First-principles data

Compound  Case  Theory  Remark  Result
amorphous oxide with a metal composition of In:Ga:Zn = 10:1:1  O atom (bonded to 2 In and 1 Ga; 3.94 Å from the defect) at an O vacancy holding one H (charge -1; as H on metal; the missing O was bonded to 3 In; nearest metals In at 2.1 Å, In at 2.2 Å, In at 2.3 Å, In at 2.6 Å and In at 3.6 Å)  LAK on r2SCAN geometries  such values missed their lab check; a learned potential made the glass; it may ionize in a larger cell; metals trap two of the electrons, and in HSE06 such forms are almost never as stable as charge +1  quadrupole coupling C_Q of ¹⁷O 4.62 MHz
amorphous oxide with a metal composition of In:Ga:Zn = 4:1:1  O atom (bonded to 4 In; 3.40 Å from the defect) at interstitial H (charge +1; as a hydroxyl; nearest metals Ga at 2.5 Å, In at 2.5 Å, In at 2.5 Å, Zn at 2.7 Å and In at 3.3 Å)  DFT (r2SCAN)  such values missed their lab check; a learned potential made the glass; the sign means little, as η is near 1  quadrupole coupling C_Q of ¹⁷O -2.28 MHz; field-gradient asymmetry η 0.95
amorphous InGaZnO4  O atom (bonded to 1 In, 1 Ga and 1 Zn at 1.82 to 2.10 Å) (the lower in coupling of 2 such), defect-free, quenched sample 5  r2SCAN with semicore states  such values missed their lab check; a learned potential made the glass  quadrupole coupling C_Q of ¹⁷O 5.70 MHz
amorphous oxide with a metal composition of In:Ga:Zn = 2:3:1  O atom (bonded to 2 In and 1 Ga; to 3 In and 1 Ga without the defect; 2.12 Å from the defect) at an O vacancy holding two H (charge +2; as one H on metal and a hydroxyl; the missing O was bonded to 1 In and 2 Ga; nearest metals Ga at 2.0 Å, In at 2.0 Å, Ga at 2.5 Å, Zn at 3.5 Å and Ga at 3.5 Å)  DFT (r2SCAN)  such values missed their lab check; a learned potential made the glass; the sign means little, as η is near 1  quadrupole coupling C_Q of ¹⁷O 4.69 MHz; field-gradient asymmetry η 0.94
gallium zinc oxide (amorphous, 1 Ga per 1 Zn)  O atom (bonded to 2 Ga and 1 Zn; 3.07 Å from the defect) at interstitial H (charge -1; as H on metal; nearest metals Zn at 1.6 Å, Ga at 2.2 Å, Ga at 2.4 Å, Ga at 2.9 Å and Ga at 3.0 Å)  HSE06 on r2SCAN geometries  such values missed their lab check; a learned potential made the glass; usually not the lowest form at this charge  quadrupole coupling C_Q of ¹⁷O 5.68 MHz
amorphous In-Zn oxide (In:Zn = 1:2)  O atom (bonded to 2 In and 2 Zn; 2.86 Å from the defect) at an O vacancy (charge +2; the missing O was bonded to 3 In and 1 Zn; nearest metals In at 2.3 Å, Zn at 2.5 Å, In at 2.7 Å, In at 3.2 Å and In at 3.3 Å)  HSE06 on r2SCAN geometries  such values missed their lab check; a learned potential made the glass  quadrupole coupling C_Q of ¹⁷O 3.28 MHz
amorphous oxide with a metal composition of In:Ga:Zn = 3:2:1  O atom (neighbours Zn at 2.06 Å (which has 5 O), In at 2.15 Å (5 O), In at 2.16 Å (6 O), In at 2.24 Å (6 O); 2.68 Å from the defect) at interstitial H (charge -1; as H on metal; nearest metals In at 1.9 Å, In at 1.9 Å, Zn at 2.7 Å, In at 3.2 Å and In at 3.3 Å)  LAK on r2SCAN geometries  such values missed their lab check; a learned potential made the glass; usually not the lowest form at this charge  quadrupole coupling C_Q of ¹⁷O 1.83 MHz; field-gradient asymmetry η 0.72
indium gallium oxide (amorphous, 1 In per 1 Ga)  O atom (bonded to 2 In and 1 Ga; 2.34 Å from the defect) at interstitial H (charge -1; as H on metal; nearest metals In at 1.8 Å, Ga at 2.1 Å, In at 2.3 Å, Ga at 3.3 Å and In at 3.4 Å)  HSE06 on r2SCAN geometries  such values missed their lab check; a learned potential made the glass; usually not the lowest form at this charge  quadrupole coupling C_Q of ¹⁷O 5.62 MHz